- orthorhombic B4PAsSb2 in Pmm2, #25: DFT-r2SCAN longest distance from P to its first shell of neighbours 2.057 Å
- monoclinic ordered MgSiP0.5Sb0.5As in C2, #5, (001)-plane biaxial strain: +3%: DFT-r2SCAN longest distance from P to its first shell of neighbours 2.568 Å, strain normal to the (001) plane -2.179 %
- white P in P-1, at 1.5 GPa: r2SCAN+D3(BJ) longest distance from P to its first shell of neighbours 2.194 Å, change in volume -10.37 %
- monoclinic RuPSe in P2_1/c, #14, (001)-plane biaxial strain: +0.75%: DFT-r2SCAN longest distance from P to its first shell of neighbours 2.410 Å, strain normal to the (001) plane -0.312 %
- orthorhombic HgP2 in Pna2_1, #33, -1.5% axial strain in the [001] direction: DFT-r2SCAN longest distance from P to its first shell of neighbours 2.559 Å, mean transverse strain 0.466 %
- orthorhombic InAl2NP2 in Imm2, #44, (001)-plane biaxial strain: -1.5%: DFT-r2SCAN longest distance from P to its first shell of neighbours 2.526 Å, strain normal to the (001) plane 1.654 %
- orthorhombic ordered In0.5Al0.5P0.5As0.5 in Pmm2, #25, (001)-plane biaxial strain: +3%: DFT-r2SCAN longest distance from P to its first shell of neighbours 2.577 Å, strain normal to the (001) plane -3.230 %
- orthorhombic NiSi2P3 in Imm2, #44: DFT-r2SCAN longest distance from P to its first shell of neighbours 2.275 Å
- Ag3PS4 in Pmn21, +0.5% biaxial strain in the (001) plane: DFT-HSE06 longest distance from P to its first shell of neighbours 2.065 Å, strain normal to the (001) plane -0.446 %
- monoclinic SrTaP2O8 in C2/m, #12, (001)-plane biaxial strain: -1%: DFT-PBEsol longest distance from P to its first shell of neighbours 1.562 Å, strain normal to the (001) plane 1.120 %
- Al6P5As in C222, at 2 GPa: DFT-r2SCAN longest distance from P to its first shell of neighbours 2.361 Å, change in volume -2.138 %
- orthorhombic Sr4NiPtCu2P4 in Imm2, #44: DFT-r2SCAN longest distance from P to its first shell of neighbours 2.441 Å